Relaxed structures from a DFT study of a recoiling F atom in AlF3; α-AlF3 structure, bonded to 2 Al, 176-atom cell at 0 K, 79° from pointing at a bonded neighbour, on a line that passes 0.8 Å from the F atom 3.3 Å ahead

They can include metastable forms, forms that only their symmetry keeps from distorting, and reference structures, such as a clean host or a free molecule. Many lattices were held, and may come from another functional. Learned potentials proposed many of the starting structures, and made any amorphous part.

A supercell after a recoil (44 Al and 132 F atoms), relaxed in r2SCAN:
176
Lattice="-7.2661 9.7886 4.1584 -4.8441 -11.1869 4.1584 2.422 4.1951 12.4751" pbc="T T T"
F -1.065 -1.205 1.016
Al -2.511 -1.474 2.065
F -1.534 -2.546 3.127
F -3.947 -1.765 3.12
F -2.053 -0.075 3.106
F -3.93 1.643 3.118
F -1.476 2.385 3.122
F -4.461 4.132 3.101
Al -4.931 5.532 4.134
Al -4.931 -2.845 4.157
Al -2.501 1.313 4.157
F -3.607 -8.225 5.059
F -2.895 2.764 5.136
F -5.971 4.478 5.105
F -5.457 -9.943 5.168
F -5.951 -7.423 5.239
F -3.065 -5.648 5.197
F -5.914 -3.946 5.202
F -3.51 -3.159 5.225
F -5.372 -1.456 5.219
F -0.526 -1.487 5.2
F -3.493 0.25 5.204
F -5.926 1.017 5.238
F -1.065 0.996 5.187
F -7.827 2.719 5.224
F -3.483 5.24 5.163
F -5.378 6.928 5.183
Al -4.945 -8.585 6.162
Al -2.517 -4.267 6.216
Al -7.351 -4.248 6.223
Al -0.079 -0.083 6.236
Al -7.333 4.125 6.243
Al -2.539 4.139 6.238
Al -4.934 8.313 6.232
Al -4.921 -0.054 6.268
F -1.441 3.065 7.148
F -4.378 -7.19 7.182
F 0.381 1.322 7.249
F -6.226 3.138 7.166
F -3.971 3.839 7.186
F -6.915 5.563 7.238
F -6.307 -5.307 7.317
F -8.761 -4.566 7.268
F -3.977 -4.575 7.334
F -6.891 -2.869 7.287
F -2.089 -2.892 7.284
F -8.79 -1.165 7.289
F -3.937 -1.165 7.297
F -6.344 -0.403 7.329
F -1.513 -0.409 7.252
F -9.309 1.319 7.293
F -4.425 1.327 7.283
F -2.052 5.538 7.267
F -3.924 7.234 7.27
F -6.364 8.019 7.274
F -8.726 3.785 7.368
Al -4.851 -5.871 8.143
Al -7.366 -1.474 8.33
Al -2.487 -1.476 8.311
Al -9.81 2.723 8.315
Al -0.108 2.711 8.304
Al -7.354 6.917 8.305
Al -2.51 6.909 8.322
Al -4.815 2.664 8.441
F -6.432 1.818 9
F -3.044 2.927 9.129
F -3.55 -5.937 9.341
F -1.066 -1.852 9.325
F -10.762 -1.783 9.344
F -1.064 1.615 9.307
F 1.349 2.411 9.336
F -0.526 4.137 9.319
F -8.356 5.822 9.343
F -5.919 6.587 9.34
F -5.92 10.015 9.343
F -5.9 -6.573 9.351
F -8.332 -2.591 9.35
F -3.559 -2.609 9.355
F -5.898 -1.891 9.368
F -7.82 -0.15 9.437
F -2.847 -0.146 9.389
F -5.344 4.092 9.4
F -3.491 5.855 9.373
F -8.617 2.404 9.557
F -4.445 1.457 9.8
Al -2.658 1.467 10.301
Al -7.392 1.357 10.368
Al -4.931 5.511 10.398
Al -0.096 5.507 10.385
Al -4.842 -2.629 10.569
F -3.924 -7.374 11.429
F -2.088 -5.644 11.41
F -3.967 -3.926 11.391
F -6.306 -3.218 11.364
F -1.536 -3.18 11.433
F -9.306 -1.492 11.439
F -11.18 0.174 11.369
F -1.468 0.33 11.352
F -6.238 0.362 11.364
F -6.915 2.756 11.41
F -2.049 2.788 11.412
F -8.823 4.441 11.433
F 0.898 4.398 11.395
F -6.392 5.234 11.425
F -1.528 5.241 11.431
F -4.484 6.921 11.431
F -6.356 8.62 11.43
F -3.918 9.386 11.441
F -4.365 -1.309 11.518
F -8.735 0.971 11.507
F -3.964 4.453 11.474
F -3.685 1.079 11.855
Al -0.127 -0.043 12.43
Al 2.33 4.074 12.439
Al -2.502 -4.26 12.483
Al -9.777 -0.094 12.475
Al -7.358 4.135 12.461
Al -2.507 4.133 12.475
Al -4.928 8.306 12.476
Al -4.914 0.077 12.566
F -5.978 -1.104 13.436
F -1.172 -1.118 13.446
F -3.504 -5.338 13.496
F -5.904 -4.561 13.498
F -2.989 -2.86 13.501
F -7.766 -2.85 13.483
F -10.264 1.344 13.48
F -0.551 1.335 13.517
F -8.377 3.046 13.485
F -5.933 3.847 13.525
F -1.06 3.83 13.511
F -7.811 5.505 13.528
F -2.954 5.531 13.528
F -5.906 7.211 13.519
F -1.091 7.23 13.505
F -3.499 8.005 13.523
F -5.385 9.708 13.498
F -8.381 -0.38 13.558
F -5.481 1.393 13.598
F -3.502 3.08 13.555
F -3.626 -0.387 13.725
Al -9.782 2.722 14.548
Al -4.93 11.111 14.52
Al -7.348 -1.453 14.55
Al -2.516 -1.458 14.569
Al -4.937 2.784 14.587
Al -7.342 6.91 14.559
Al -2.515 6.921 14.567
F -1.48 -2.549 15.524
F -3.901 10.048 15.529
F -4.48 -4.287 15.592
F -6.326 -2.526 15.566
F -2.042 -0.064 15.622
F -6.885 -0.046 15.577
F -8.773 1.654 15.566
F -3.955 1.668 15.616
F -6.373 2.48 15.637
F -4.474 4.159 15.623
F -6.37 5.835 15.615
F -3.938 6.62 15.622
F -6.921 8.32 15.575
F -6.308 10.805 15.613
F -4.447 12.51 15.551
F -3.887 -1.832 15.671
Al -4.932 -2.892 16.642
Al -7.351 1.346 16.625
Al -4.932 5.541 16.67
F -8.342 0.24 17.624
F -5.351 -1.48 17.699
F -5.914 1.026 17.668
F -7.814 2.725 17.687
F -5.92 4.429 17.692
F -8.342 5.213 17.678
F -5.999 9.36 17.7
Al -7.354 4.125 18.726
F -8.799 3.809 19.751
